First-principles data

Within r²SCAN+rVV10, La5SnSe4 (I4/m) is found to have a 5d-projected electron count per La site in the occupied bands of 2.1, a 4f-projected electron count per La site in the occupied bands of 0.2, a mean energy of the filled lanthanum 4f states measured from the Fermi level of -2.17 eV, a 5s-projected electron count per Sn site in the occupied bands of 1.3, a mean energy of the filled tin 5s states measured from the Fermi level of -7.13 eV and a 5p-projected electron count per Sn site in the occupied bands of 2.9. Ca₆Si₂O (Fm3̄m, cubic) was studied in r²SCAN, where its bulk modulus equals 48 GPa. Within r²SCAN, Ca2MgRh4Sb3 (P-4m2) is found to have a color coordinate L* of 79, a redness (a*) of -4, a b* of 9 and a C* of 10. MnF₃ (P4₂/mnm, tetragonal) was studied in r²SCAN+U, where its splitting between the top valence band and the next same-spin band equals 1.36 eV. Within r²SCAN, IrAsP (P2₁/c, monoclinic) is found to have a 3p-projected electron count per P site in the occupied bands of 3.4 and a DOS-weighted average of E − E_VBM over occupied P 3p states of -4.26 eV. Ag8AuF6 (P-3) was studied in r²SCAN, where its V_zz(F) equals 2.55 ×10²¹ V/m² and its quadrupole asymmetry parameter for fluorine equals 0.77. Ta₅Nb₄Pt (P4/mmm, tetragonal) was studied in r²SCAN, where its imaginary part of the dielectric constant due to interband transitions at 0.5 eV equals 121, its imaginary part of the dielectric constant due to interband transitions at 0.75 eV equals 64, its imaginary part of the dielectric constant due to interband transitions at 1 eV equals 42, its imaginary part of the dielectric constant due to interband transitions at 1.25 eV equals 37, its imaginary part of the dielectric constant due to interband transitions at 1.5 eV equals 23 and its imaginary part of the dielectric constant due to interband transitions at 2 eV equals 18. Within r²SCAN+rVV10, In₂(C₂O₄)₃·6H₂O (P2₁/c, monoclinic) is found to have an energy above the convex hull of 24 meV per atom, an E_coh per atom of 4.68 eV/atom and a theoretical density of 2.79 g/cc. Tl₃Mg₂NpSe₆ (C2/m, monoclinic) was studied in r²SCAN+rVV10, where its hole effective mass along [001] equals 0.75 m_e, its hole effective mass along [010] equals 1.7 m_e and its effective mass of holes normal to the (100) plane equals 1.7 m_e. Sr₂Al₂O₅ (Ima2, orthorhombic) was studied in r²SCAN, where its K/G equals 2.19, its longitudinal sound velocity equals 7.00 km s⁻¹, its v_t equals 3.73 km s⁻¹, its average acoustic velocity equals 4.16 km s⁻¹, its Debye temperature equals 535 K and its κ_min equals 1.5 W m⁻¹ K⁻¹. Ta3NbFe2 (P4/mmm) was studied in r²SCAN, where its Fe-projected spin moment magnitude from a calculation with spin-orbit coupling equals 1.79 μ_B. HfZr₈ (I4/mmm, tetragonal) was studied in r²SCAN, where its DOS at the Fermi level equals 1.44 per eV per atom. Within r²SCAN, BaIr₂Zn₅ (Immm, orthorhombic) is found to have a V_zz(Ba) of -11.6 ×10²¹ V/m², a quadrupole asymmetry parameter for barium of 0.46, an unsigned quadrupole coupling constant (QCC) of Ba of 66.3 MHz and a Ba NQR frequency ν_NQR (highest line) of 34.3 MHz. Within GW (G0W0@r²SCAN), InAl3P4 (P-43m) is found to have a theoretical band gap of 2.68 eV. LaCuAs (P6₃/mmc, hexagonal) was studied in r²SCAN, where its unscreened Drude ħω_p equals 3.17 eV, its minimum principal-axis bare plasma energy ħω_p,min equals 2.47 eV, its first (lowest) plasmon energy equals 13.86 eV, its solar absorptance at zero transmittance equals 57 %, its visible light transmission (VLT) through a 10 nm film equals 30 % and its hyperbolic bandwidth equals 0.03 eV. Within r²SCAN, TaNb₁₄Ru (P4/mmm, tetragonal) is found to have an imaginary part of the dielectric constant due to interband transitions at 0.5 eV of 76, an imaginary part of the dielectric constant due to interband transitions at 0.75 eV of 33, an imaginary part of the dielectric constant due to interband transitions at 1 eV of 19, an imaginary part of the dielectric constant due to interband transitions at 1.25 eV of 19, an imaginary part of the dielectric constant due to interband transitions at 1.5 eV of 25 and an imaginary part of the dielectric constant due to interband transitions at 2 eV of 25.